gaseous IrCp(CNMe), name: (cyclopentadienyl)(methyl isocyanide)iridium by ωB97X-D3(BJ) (remark: a ground state's spin is unsure) → minimum center–ligand bond length r(Ir–C) 1.908 Å, longest centre–ligand distance r_max(Ir–C) 2.273 Å, angle subtended at Ir by C and the cyclopentadienyl ring centre 142 degrees
β-Si3N4 in P63/m, Hf on Si's site next to Si on N's site, charge +4, Cs symmetry by PBEsol at r2SCAN's lattice (remark: further local modes may be missing) → d_min(Si–N) at the defect 1.669 Å
wurtzite-phase Zn0.67Mg0.33O with an uncompensated oxygen vacancy concentration of 6.25% of O sites, zero stress, one Zn32Mg16O45 SQS supercell, coherent switching path through the planar layered-hexagonal structure by DFT (r2SCAN) (remark: not checked against measurements) → ferroelectric switching barrier 70.1 meV per formula unit, energy of the switched state relative to the initial state, with the dopant sites unchanged 0.3 meV per formula unit, spontaneous polarisation along c, taken as half the switched charge 83.5 μC cm⁻²
NH adlayer on the Sc/Si-terminated ScSi(010) surface (c < a < b), slab cell with a surface area of 1.16 nm² by rev-vdW-DF2 (remark: not checked against measurements; the surface itself rearranges; at best metastable in rev-vdW-DF2; may be far too high, as forms that rebuild the surface were set aside) → integral formation energy per adsorbate at 13.8 nm⁻², NH3(g)/H2(g) references -0.39 eV
D019 ZrNi3 in P63/mmc, hexagonal, relaxed using the r2SCAN functional by r2SCAN + Boltzmann transport with a constant relaxation time (remark: this method missed its lab check on Hall coefficients for a constant mean free path; a component's sign depends on the scattering that is assumed; so anisotropic that a polycrystal's value can lie far from the mean) → ordinary low-field Hall coefficient R_H for B ∥ a at 295 K (negative for electrons) 17.8 ×10⁻¹⁰ m³/C, low-field ordinary Hall coefficient R_H at 295 K for B ∥ c 49.9 ×10⁻¹⁰ m³/C, ordinary Hall effect (OHE) coefficient averaged over orientations at 295 K (weak field, negative for electrons) 28.5 ×10⁻¹⁰ m³/C
5-layer stack of BN in Ab Ca Ab Ba Ac stacking, stacking written from the bottom layer up, anion sites capitalized by HSE06 on r2SCAN+rVV10 geometries (remark: not checked against measurements) → V_2 − V_1 (mean electrostatic potential at each layer's atoms, layers numbered from the bottom) -88.0 mV, V_3 − V_2 (mean electrostatic potential at each layer's atoms, layers numbered from the bottom) 114.0 mV, V_4 − V_3 (mean electrostatic potential at each layer's atoms, layers numbered from the bottom) 3.8 mV, V_5 − V_4 (mean electrostatic potential at each layer's atoms, layers numbered from the bottom) 89.0 mV
transformation of H2O2 plus GaCl2(AsH2)(H2O) into H2O plus GaCl2(OAsH2)(H2O) under aqueous conditions, 1 M in pure H2O, no dissociation, no explicit solvent waters by r2SCAN-D4/SMD//B3LYP-D4 (remark: checked against only a few measurements) → Gibbs free energy change for the reaction at 25 °C -302.0 kJ mol⁻¹
gaseous TiCpCl3, name: trichloro(cyclopentadienyl)titanium by ωB97X-D3(BJ) → minimum center–ligand bond length r(Ti–C) 2.321 Å, longest centre–ligand distance r_max(Ti–C) 2.335 Å, r(Ti-Cl) (center to ligand) 2.208 Å, smallest angle subtended at titanium by two bonded chlorine atoms 103 degrees, maximum Cl-Ti-Cl angle 104 degrees, smallest Cl–Ti–Cp bond angle 114 degrees
MgO(100) (clean surface), surface Mg atom (bonded to 5 O, and to O of the adsorbate; 0.1 Å above the adsorbate-free surface's top heavy atom) beside intact adsorbed acetic acid, 0.71 nm⁻² coverage by HSE06 ΔSCF on r2SCAN+rVV10 geometries (remark: its calibration, in a metal, may not carry over; at best metastable, as a reacted form is lower) → binding energy E_b of the magnesium 2p3/2 level with respect to the vacuum level of the surface without adsorbates (calibrated to one measured line) 53.78 eV
w-indium(III) nitride, nickel substitutional on indium (Ni_In), for atomic reservoirs at Δμ(Ni) = -0.6 eV and Δμ(In) = 0 eV, zero being the pure element by r2SCAN with HSE06 band edges (remark: an unsure finite-size correction; not checked against measurements) → formation energy in the +3 charge state with the Fermi level at the valence band maximum 2.24 eV, formation energy in the +1 charge state with the Fermi level at the valence band maximum 2.84 eV, formation energy in the 0 charge state with the Fermi level at the valence band maximum 2.74 eV, formation energy in the -1 charge state with the Fermi level at the valence band maximum 4.29 eV, defect formation energy with E_F halfway between the VBM and CBM 2.74 eV
gaseous PtMe2(cod), name: (1,5-cyclooctadiene)dimethylplatinum by ωB97M-V//ωB97X-D3(BJ) (remark: more diffuse functions might bind the anion more; the ion is at best metastable) → weight of C-centered 2p orbitals in the relaxed anion's excess-electron orbital 60 %, weight of Pt-centered 5d orbitals in the relaxed anion's excess-electron orbital 16 %, weight of H-centered 1s orbitals in the relaxed anion's excess-electron orbital 9 %, weight of the relaxed anion's excess-electron orbital outside the span of the occupied free-atom shells 12 %, r_rms of the extra electron's orbital in the relaxed anion 2.4 Å
(Zn, Mo)-codoped w-AlN with Zn on 12.5% and Mo on 4.17% of cation sites, relaxed lattice parameters and positions (zero stress), one Al40Zn6Mo2N48 SQS, no configurational averaging by HSE06 on r2SCAN+rVV10 geometries (remark: this method missed its lab check) → calculated electronic band gap (counting any defect levels) 1.40 eV
CH3CHC(O)CHCHCHCH* dissociation to CH2CHC(O)CHCHCHCH* + H* at the (111) surface of nickel by r2SCAN+rVV10//rev-vdW-DF2 (remark: the same calculation in rev-vdW-DF2 missed its lab check; close to its periodic image, so may depend on the cell's size) → forward barrier E_a,fwd, referenced to the adsorbed reactant 0.55 eV
InGaZnO4 with an amorphous structure, O atom (bonded to 1 Ga and 2 Zn at 1.82 to 1.98 Å), melt-quench model no. 5, without defects by LAK on r2SCAN geometries (remark: such values missed their lab check; a learned potential made the glass) → ¹⁷O C_Q 4.89 MHz
lone Cu adatom on an Ru-doped Cu(100) surface (1/4 of top-layer sites substituted) by DFT (PBEsol) (remark: the added element's arrangement is assumed) → d_min(adatom–Cu) at the lowest-energy adsorption site 2.39 Å, z_ad − z_top(clean) at the lowest-energy site 1.56 Å, Bader charge at the lowest-energy site 0.03 e, adatom local spin magnetic moment, magnitude, by Hirshfeld analysis at the energetically most favorable site 0.00 μB
reaction FeF(CO)3(g) + e⁻ → FeF(CO)2(g) + CO⁺(g) + 2e⁻ by B2GP-PLYP-D3(BJ)//ωB97X-D3(BJ) (remark: not checked against measurements; a ground state's spin is unsure; spin-contaminated) → 0 K thermochemical limit for the reaction 15.09 eV
O interstitial at the a-SiO2/a-InGaZnO4 interface, structural model 2, in a-InGaZnO4, 1.1 Å from interface 2, bonded to 2 In + 1 Zn for q = +2 and 2 In + 1 Zn for q = -2 by hybrid DFT (HSE06) (remark: one site in one model; this method missed its lab check) → 17O isotropic hyperfine interaction at the main spin-bearing atom, charge state -1 -81.1 MHz
*HCHO → *HCO + *H on the Al/Rh-terminated RhAl(110) facet by r2SCAN+rVV10//rev-vdW-DF2 (remark: the same calculation in rev-vdW-DF2 missed its lab check) → forward barrier E_a,fwd, referenced to the adsorbed reactant 0.45 eV, apparent activation barrier, referenced to the gas-phase reactant -0.96 eV
a (001) superlattice of rutile TiO2 and SnO2, 1 and 1 cation planes in turn, stress-free, space group Cmm2, the ideal rutile cell's axes a ≤ b, single domain at 0 K and fixed strain by DFT (PBEsol) (remark: the same calculation in r2SCAN+rVV10 missed its lab check; undoped rutile TiO2 comes out much too soft) → directionally averaged static relative permittivity ε_r 29.2, static dielectric constant along the stacking direction 42.4, static dielectric constant along a 22.6, zero-frequency dielectric constant for E ∥ b 22.6, c-axis static κ 42.4
gaseous TiMe, name: methyltitanium by ωB97M-V//ωB97X-D3(BJ) (remark: not checked against measurements) → vertical ionization energy 6.29 eV, adiabatic ionization energy 6.26 eV, vertical first electron affinity 0.71 eV, EA_ad 0.74 eV, VDE (anion) 0.75 eV
In-Ga-Zn oxide (amorphous, 1:1:4 metal atomic ratio), O atom (bonded to 1 In and 3 Zn; 3.87 Å from the defect) at interstitial H (charge +1; as a hydroxyl; nearest metals Ga at 2.4 Å, Zn at 2.6 Å, In at 2.6 Å, Ga at 3.1 Å and Ga at 3.5 Å) by DFT (r2SCAN) (remark: not checked against measurements; a learned potential made the glass; without the cell's charged background, about 0.2 eV higher per unit of positive charge; with the core hole its sign may differ) → O 1s binding energy shift in the initial-state approximation, relative to the O mean in the pristine film -0.19 eV, initial-state contribution to the O 1s binding energy shift, referenced to the same atom with no defect present 0.10 eV
hcp Ru(11-22) with a flat, clean surface, (1×1) surface cell by r2SCAN + Boltzmann transport (remark: this method missed its lab check) → 1 − p, with p the Fuchs specularity parameter (0 for specular reflection) 0.765, excess resistivity × film thickness per surface, thick-film limit, mean over current directions 7.48 μΩ cm nm, thickness-normalised excess resistivity Δρ·d for one surface of a thick film, current in the [1-100] direction 8.10 μΩ cm nm, thickness-normalised excess resistivity Δρ·d for one surface of a thick film, current in the [11-2-3] direction 6.87 μΩ cm nm, fraction of drift momentum lost in electron scattering, 1 - p, before relaxation (0 if specular) 0.753, Δρ·d per surface, thick-film limit, p = 0 9.78 μΩ cm nm
gas-phase dissociative ionization e⁻ + Se(OEt)2 → Se(OEt) + OEt⁺ (rearranged) + 2 e⁻ by ωB97M-V//ωB97X-D3(BJ) (remark: not checked against measurements) → 0 K thermochemical limit for the reaction 8.62 eV
hydrogenated amorphous silicon, with 10% H (modelled as H12Si108), reaction Si-Si + H2 → Si-H + H-Si of one molecule with one Si-Si bond, at one 2.34 Å bond picked for a low transition state, with the attacked Si bonded to 4 Si, and the leaving Si to 4 Si at angles of 93°, 104° and 139° to the bond by PBE0-D3(BJ) on r2SCAN+rVV10 geometries (remark: barely checked against measurements; a learned potential made the glass; other bonds change too; some cells of the glass have a lower form; probably about 0.2 eV too low, to judge by coupled cluster on molecules; the highest of 3 saddles) → transition-state energy relative to the gas-phase molecule and pristine glass 0.88 eV
gaseous GeCl3(StBu)⁻, doublet, anion of: (tert-butanethiolato)trichlorogermane by ωB97X-D3(BJ) → θ_max(Cl–Ge–S) 107 degrees
the gas-phase dissociative ionization e⁻ + Co(allyl) → Co + allyl⁺ + 2 e⁻ by B2GP-PLYP-D3(BJ)//ωB97X-D3(BJ) (remark: not checked against measurements) → 0 K thermochemical limit for the reaction 9.81 eV
freestanding polar orthorhombic (Pmn2_1) HfO2 (100) slab with 7 cation layers, hkl relative to a 3.4 Å × 5.1 Å × 3.8 Å cell, unpassivated by r2SCAN+rVV10 (remark: this method missed its lab check; it may have no barrier to the lower form; only metastable) → Δd_1,2/d_bulk (cation layers counted from the surface, average of both surfaces) -19.6 %, Δd_2,3/d_bulk (cation layers counted from the surface, average of both surfaces) 10.8 %, Δd_3,4/d_bulk (cation layers counted from the surface, average of both surfaces) -2.8 %
gaseous SbI, name: antimony monoiodide by ωB97M-V//ωB97X-D3(BJ) (remark: not checked against measurements) → vertical ionization energy 8.05 eV, adiabatic ionization energy 8.02 eV, EA_ad 1.71 eV
Lu2Ir3Si5 in Ibam, orthorhombic, r2SCAN-optimized geometry with lattice parameters c < a < b by DFT (r2SCAN) → G/A (ballistic) across (001) 0.295 ×10¹⁵ S/m², G/A (ballistic) across (100) 0.222 ×10¹⁵ S/m², G/A (ballistic) across (010) 0.242 ×10¹⁵ S/m², G/A (ballistic) across (110) 0.245 ×10¹⁵ S/m², G/A (ballistic) across (101) 0.284 ×10¹⁵ S/m², G/A (ballistic) across (011) 0.281 ×10¹⁵ S/m²
the gas-phase ion-pair formation e⁻ + InMe(acac) → InMe⁺ + acac⁻ + e⁻, acac: acetylacetonato by r2SCAN-D4//ωB97X-D3(BJ) (remark: not checked against measurements) → 0 K thermochemical limit for the reaction 7.10 eV
wurtzite-structure AlN with 16.7% of its cation sites occupied by Y, (0001) film, biaxial strain ε = +2%, one Al40Y8N48 quasirandom cell, no domain walls by DFT (LDA) (remark: not checked against measurements) → 33 component of the piezoelectric stress tensor e 2.39 C m⁻², 31 component of the piezoelectric stress tensor e -0.69 C m⁻², 15 component of the piezoelectric stress tensor e -0.27 C m⁻², piezoelectric stress constant e31,f of a clamped thin film -1.85 C m⁻²
a-SiO2 (4.1 OH/nm²), Mo(CO)6 adsorbed, supercell area 1.45 nm², p_gas = 10 Pa by transition-state theory on optB88-vdW//r2SCAN+rVV10 (remark: not checked against measurements; one patch of a glass that a learned potential made; the slab has a lower form) → log10 θ_mol,eq (fractional, non-reactive) at 250 °C -5.3